1. TiSn3S4Se4 (#6), +1.5% uniaxial deformation along [010]: r²SCAN+rVV10 longest Ti–neighbour distance in the first coordination sphere 2.662 Å, mean strain normal to the load axis -0.412 %
2. KYNb2O6 (I-42m): SevenNet-l3i5 (machine-learned potential) average volume per atom 13.0 A^3/atom